Task: estimate the DFT (r2SCAN) result for the (010) NbZr3Hf surface (space group P-1) (7.0 Å slab).
Answer: mean distance to the nearest neighbour 2.819 Å, distance between the film's outermost nuclei 6.396 Å and shortest distance between two atoms 2.717 Å

Q: What does hybrid DFT (HSE06) give for a neutral O vacancy (site 3 of 6) in Na4NiTeO6 (space group P-1) (48-atom cell, from the pure elements)?
A: The defect formation energy is 3.2 eV.

Q: What does HSE06+D3(BJ) give for a neutral S vacancy (site 4 of 4) in WMo2VS8 (space group P-6m2) (36-atom cell, from the pure elements) (remark: doubtful: it includes the strain energy of another functional's geometry)?
A: The defect formation energy is 2.0 eV.

Q: What does HISS give for the (10-10) GaNi2Ca surface (space group P6_3/mmc) (7.1 Å slab)?
A: The density of states within about 0.2 eV of the Fermi level is 0.333 states/eV per atom.